Within vdW-DF3-opt2, a two-dimensional (2D) nanosheet of InSiTeS₂ is found to have a calculated band gap of 1.46 eV.

Within HISS, the (001) surface of Y2Te3 in Fddd (6.4 Å film) is found to have a calculated band gap of 2.15 eV.

the Co₂NiAg (100) surface in I4/mmm, #139 (3.6 Å thin film) was studied in PBEsol+DMFT, where its calculated band gap equals 0.00 eV.

KRbAg₂O₄ in Amm2, #38 was studied in HSE, where its calculated band gap equals 2.61 eV.

Within BEEF-vdW, TiNbZn6 in P4/mmm is found to have a calculated band gap of 0.00 eV.

Within GGA-PBEsol, Zr₂ZnIn in P4/mmm, #123 is found to have a calculated band gap of 0.00 eV.

Within mBEEF, HfBiTe in R3̄m, #166 is found to have a calculated band gap of 0.00 eV.

Within GGA-PBEsol, trirutile Li₂GeF₆ is found to have a calculated band gap of 6.03 eV.

Within GGA-PBEsol, the Ti₂Co₆B (111) surface in Fm3̄m, #225 (8.4 Å thin film) is found to have a calculated band gap of 0.00 eV.

the SbAlTe₃ (010) surface in P2₁/m, #11 (6.1 Å thin film) was studied in SCAN, where its calculated band gap equals 1.04 eV.

Within GGA-PBEsol, the (110) surface of InSnBi in F-43m (10.3 Å film) is found to have a calculated band gap of 0.00 eV.

In₄AlAs₃Sb₂ in Cm, #8 was studied in GGA-PBEsol, where its calculated band gap equals 0.00 eV.

Within r²SCANh, Ge₄Sn₄SeSTe₆ in I4mm, #107 is found to have a calculated band gap of 0.65 eV.

Within MS1, the Rh₄InSn₆ (001) surface in I4̄2m, #121 (14.5 Å thin film) is found to have a calculated band gap of 0.00 eV.

Within HSE, the Rb₂TiCl₄Br₂ (100) surface in I4/mmm, #139 (10.7 Å thin film) is found to have a calculated band gap of 3.18 eV.

Ti₄Au₄AlIn₃ in Imm2, #44 was studied in HSE, where its calculated band gap equals 0.00 eV.

Within HSE, the (101) surface of BaMgAu in P4/nmm (11.9 Å film) is found to have a calculated band gap of 0.00 eV.

KClF₆ in R3̄, #148 was studied in GGA-PBEsol, where its calculated band gap equals 3.29 eV.

A (001) slab of TiNiAl₂ (slab thickness of about 12 Å, indexed in the ordered cell, Al atoms nearest the surface replaced with Cu) was studied in HSE, where its calculated band gap equals 0.00 eV.

Within HSE, the (10-10) surface of MgCN2 in R-3m (4.7 Å film) is found to have a calculated band gap of 1.01 eV.

Na₆H₂Cl₃F in Cm, #8 was studied in HSE, where its calculated band gap equals 4.76 eV.

Within HISS, the TiTa₂Ru₅Al₂ (110) surface in P4/mmm, #123 (8.7 Å thin film) is found to have a calculated band gap of 0.00 eV.

Ag4Zn2TiGeSe8 in C2 was studied in optB88-vdW, where its calculated band gap equals 0.80 eV.

The (11-20) surface of CsCaSbBr6 in P312 (11.0 Å film) was studied in HISS, where its calculated band gap equals 3.86 eV.

the BaLa₂Pt (112̄0) surface in R3̄m, #166 (6.3 Å thin film) was studied in HISS, where its calculated band gap equals 0.00 eV.

Within r²SCAN, the Mn₂NiAl₃ (110) surface in P4/mmm, #123 (7.8 Å thin film) is found to have a calculated band gap of 0.00 eV.

Nb₂WMo₃ in Cmmm, #65 was studied in HSE, where its calculated band gap equals 0.00 eV.

Within HSE, the (11-20) surface of Na2AgAuTe2 in P-6m2 (4.7 Å film) is found to have a calculated band gap of 2.02 eV.

La2CuAuIn6 in Amm2 was studied in r²SCAN, where its calculated band gap equals 0.00 eV.

KCaClBr₂ in Cmcm, #63 was studied in HISS+SOC, where its calculated band gap equals 6.32 eV.

the Cd₄SnSe₅ (100) surface in I4/mmm, #139 (8.1 Å thin film) was studied in HISS, where its calculated band gap equals 1.91 eV.

Within r²SCAN, a (001) slab of BiF₂Cl (slab thickness of about 14 Å, indexed in the ordered cell, F atoms nearest the surface replaced with Br) is found to have a calculated band gap of 3.29 eV.